a free-standing (001) slab of tetragonal (P42/nmc) ZrO2 with 2 cation layers (indexed on a 3.6 × 3.6 × 5.2 Å cell, with 2 H2O taken up on each face per 26 Å² cell) was studied in HSE06 on r2SCAN+rVV10 geometries (remark: not checked against measurements; the film left that phase as it relaxed, and what it became depends on the search; sensitive to the arrangement of H; the k-mesh can miss a band edge), where its mean ionization potential (IP) of the top and bottom surfaces equals 6.54 eV, its electron affinity χ (two-surface average) equals 0.82 eV and its calculated E_gap (counting any surface states) equals 5.7 eV.
Within DFT-r2SCAN, an In atom (bonded to 5 O and 1 H; to 6 O without the defect; 2.28 Å from the defect) at an O vacancy holding two H (charge +2; as one H on metal and a hydroxyl; the missing O was bonded to 2 In, 1 Ga and 1 Zn; nearest metals Ga at 1.7 Å, Zn at 2.2 Å, In at 2.3 Å, In at 2.3 Å and In at 3.7 Å) in amorphous InGaZnO4 generated with a cooling rate of 270 K/ps (remark: such values missed their lab check, which had only other elements; a learned potential made the glass) is found to have a C_Q(¹¹⁵In) of 198 MHz and an electric-field-gradient (EFG) asymmetry η of 0.18.
interstitial C near the SiO2/4H-SiC interfaces on both polar faces (2.1 Å into the amorphous SiO2 from interface 1, the Si face, (0001), of 4H-SiC against SiO2, bonded to 1 O at charge +2, bonded to 1 H + 1 O + 1 Si at charge -1) was studied in TASK (remark: one site in one model; shallow levels aren't counted; the defect moves or rebonds away from this site; its depth differs with its charge), where its favored charge state with the Fermi energy at the 4H-SiC VBM equals 2 e.
The reaction HfCp(NMe2)3 → C11H22HfN3* + H* (by C-H scission; HfCp(NMe2)3 = (cyclopentadienyl)tris(dimethylamido)hafnium) on Ru(0001) slab carrying a complete H adlayer in the fcc hollows (1.01 nm² cell) was studied in r2SCAN+rVV10, where its dTS(C–H) of the bond cleaved in the reaction equals 1.97 Å, its lower bound on the magnitude of the imaginary vibrational frequency at the transition state equals 515 cm⁻¹ and its zero-point energy correction to the transition-state energy relative to the separated reactants equals -0.13 eV.
Within ωB97M-V//r2SCAN+rVV10, ClF adsorbed on hydroxylated α-cristobalite SiO2(101) with 4.9 single Si–OH groups per nm² (coverage 0.61 per nm², intact) (remark: the same calculation in r2SCAN+rVV10 missed its lab check) is found to have an E_ads (negative for stable adsorption) of -0.36 eV.
Within r2SCAN+rVV10//rev-vdW-DF2, the reaction Ta((CH3)3CN)(N(CH3)2)(NH)* → Ta((CH3)3CN)(N(CH3)2)N* + H* on N-terminated ε-TaN(10-11) (remark: the same calculation in rev-vdW-DF2 missed its lab check) is found to have an activation barrier relative to the adsorbed reactant of 1.03 eV.
Within r2SCAN+rVV10, the etch step (*Si)Ge(OH)3 + HF(g) → *SiH + GeF(OH)3(g) (HF breaking the last Ge-Si back bond) on H-Si(111) surface with each top Si atom singly terminated (1.15 nm² cell) (remark: its k-points omit Γ, so the gap may be too wide) is found to have an E_HOMO − E_vac of the slab before reaction of -5.17 eV, a pre-reaction lowest unoccupied energy level of the slab with respect to vacuum of -3.74 eV and a vacuum-aligned highest occupied level of the product slab, free of gaseous products of -5.05 eV.
Within PBEsol on HSE06 geometries, a defect pair of a H interstitial defect and a Si-on-N antisite in beta-Si3N4 (charge -1, spin 1/2, on the N site with 3 Si at a mean 1.74 Å, about C1 symmetry, nucleus: N with 3 Si at 1.72 to 1.77 Å, 3.63 Å from the atom with the most spin) (remark: this charge is never the stable one) is found to have a ¹⁴N Fermi contact hyperfine constant of 11.0 MHz, a ¹⁴N anisotropic hyperfine constant b (A∥ = a + 2b) of 1.24 MHz, an e²Qq/h (¹⁴N) of -2.06 MHz and a ∫(ρ↑ − ρ↓) dV over the atom's Voronoi cell of 0.031 electrons.
Within rev-vdW-DF2 with HSE06 band edges, a Zn interstitial defect in GaAs (with the pure elements as reservoirs) (remark: a lower state may be missing; not checked against measurements) is found to have a formation energy with the Fermi level at midgap of 2.33 eV and a thermodynamically stable charge state at EF = E_VBM + Eg/2 of 2 e.
Within r2SCAN+rVV10, a free-standing (001) film of 6 cation layers cut from monoclinic (P21/c) HfO2 (with 1 H2O taken up on each face per 26 Å² cell) (remark: the same calculation in HSE06 missed its lab check; sensitive to the arrangement of H; the k-mesh can miss a band edge) is found to have an IE from the bulk valence band edge (two-face mean) of 7.11 eV.